Within transition-state theory on HSE06-D3(BJ) on r2SCAN+rVV10 geometries, a single N2 molecule on a free-standing h-BN monolayer with a pore formed by removing one six-membered ring and passivating each of the 6 edge atoms with one H (remark: not checked against measurements; rough, by a factor of ten or more; no tunnelling) is found to have a log10 of the permeation rate per pore in s⁻¹ from the gas at 1 bar and 25 °C of -23.0 and a log10 of the permeation rate per pore in s⁻¹ from the gas at 1 bar and 400 °C of -7.0. Within transition-state theory on rev-vdW-DF2 on r2SCAN+rVV10 geometries, one Ne atom on free-standing graphene with a ten-atom hole (two fused rings) whose 8 rim atoms each carry one H (remark: not checked against measurements; rough, by a factor of ten or more; no tunnelling) is found to have a log10 of the permeation rate per pore in s⁻¹ from the gas at 1 bar and 25 °C of 6.3 and a log10 of the permeation rate per pore in s⁻¹ from the gas at 1 bar and 400 °C of 6.9. Within transition-state theory on rev-vdW-DF2 on r2SCAN+rVV10 geometries, one Kr atom on free-standing monolayer h-BN with a triangular nine-atom hole (six B and three N) whose 9 rim atoms each carry one H (remark: not checked against measurements; rough, by a factor of ten or more; no tunnelling) is found to have a log10 of the permeation rate per pore in s⁻¹ from the gas at 1 bar and 25 °C of 3.2 and a log10 of the permeation rate per pore in s⁻¹ from the gas at 1 bar and 400 °C of 5.0. Within transition-state theory on rev-vdW-DF2 on r2SCAN+rVV10 geometries, one Xe atom on free-standing graphene with a ten-atom hole (two fused rings) whose 8 rim atoms each carry one H (remark: not checked against measurements; rough, by a factor of ten or more; no tunnelling) is found to have a log10 of the permeation rate per pore in s⁻¹ from the gas at 1 bar and 25 °C of -4.2 and a log10 of the permeation rate per pore in s⁻¹ from the gas at 1 bar and 400 °C of 1.5. Within transition-state theory on RPBE-D3(0) on r2SCAN+rVV10 geometries, one Ne atom on free-standing monolayer h-BN with a six-atom hole (one ring) whose 6 rim atoms each carry one H (remark: not checked against measurements; rough, by a factor of ten or more; no tunnelling) is found to have a log10 of the permeation rate per pore in s⁻¹ from the gas at 1 bar and 25 °C of -4.0 and a log10 of the permeation rate per pore in s⁻¹ from the gas at 1 bar and 400 °C of 1.8. one Ar atom on free-standing pristine monolayer InSe was studied in transition-state theory on r2SCAN+rVV10 (remark: not checked against measurements; rough, by a factor of ten or more; no tunnelling), where its log10 of the permeation rate per pore in s⁻¹ from the gas at 1 bar and 25 °C equals -78.4, its log10 of the pre-exponential factor in s⁻¹ for permeation per pore from the gas at 1 bar and 25 °C equals 5.4, its log10 of the permeation rate per pore in s⁻¹ from the gas at 1 bar and 400 °C equals -31.5 and its log10 of the pre-exponential factor in s⁻¹ for permeation per pore from the gas at 1 bar and 400 °C equals 5.6. Within transition-state theory on HSE06-D3(BJ) on r2SCAN+rVV10 geometries, a single CO molecule on suspended graphene with one H-terminated nanopore (ten atoms of two adjacent rings missing, one H on each of 8 rim atoms) (remark: not checked against measurements; rough, by a factor of ten or more; no tunnelling) is found to have a log10 of the permeation rate per pore in s⁻¹ from the gas at 1 bar and 25 °C of -0.1 and a log10 of the permeation rate per pore in s⁻¹ from the gas at 1 bar and 400 °C of 3.4. an isolated H2O molecule on defect-free, free-standing hexagonal bilayer SiO2 was studied in transition-state theory on HSE06-D3(BJ) on r2SCAN+rVV10 geometries (remark: not checked against measurements; rough, by a factor of ten or more; no tunnelling), where its log10 of the permeation rate per pore in s⁻¹ from the gas at 1 bar and 25 °C equals -0.8 and its log10 of the permeation rate per pore in s⁻¹ from the gas at 1 bar and 400 °C equals 2.4. one Cl atom on free-standing monolayer h-BN with a divacancy was studied in transition-state theory on RPBE-D3(0) on r2SCAN+rVV10 geometries (remark: not checked against measurements; bonds of the sheet break open; only between two bound sites, not for getting free; leaving the opening costs more; rough, by a factor of ten or more; no tunnelling), where its lg(k_cross/s⁻¹) for the barrier through the sheet (from the landing site, 25 °C) equals -4.7 and its lg(k_cross/s⁻¹) for the barrier through the sheet (from the landing site, 400 °C) equals 4.9. a single bromine atom on an unsupported h-BN monolayer missing one nitrogen atom (the relaxed defect's two sides differ, and one is called the upper) was studied in transition-state theory on RPBE-D3(0) on r2SCAN+rVV10 geometries (remark: not checked against measurements; the atom probably desorbs more easily than it passes; assumes that the spin changes freely; rough, by a factor of ten or more; no tunnelling), where its log10 of the rate of crossing the barrier through the sheet in s⁻¹ (from where it lands from above, 25 °C) equals -104.8 and its log10 of the rate of crossing the barrier through the sheet in s⁻¹ (from where it lands from above, 400 °C) equals -40.0. one He atom on free-standing graphene with a six-atom hole (one ring) whose 6 rim atoms each carry one H was studied in transition-state theory on HSE06-D3(BJ) on r2SCAN+rVV10 geometries (remark: not checked against measurements; rough, by a factor of ten or more; no tunnelling), where its log10 of the permeation rate per pore in s⁻¹ from the gas at 1 bar and 25 °C equals -0.6 and its log10 of the permeation rate per pore in s⁻¹ from the gas at 1 bar and 400 °C equals 3.6. Within transition-state theory on HSE06-D3(BJ) on r2SCAN+rVV10 geometries, one He atom on unsupported pristine monolayer WS2 in the 1H phase (remark: not checked against measurements; rough, by a factor of ten or more; no tunnelling) is found to have a log10 of the permeation rate per pore in s⁻¹ from the gas at 1 bar and 25 °C of -95.5 and a log10 of the permeation rate per pore in s⁻¹ from the gas at 1 bar and 400 °C of -38.7.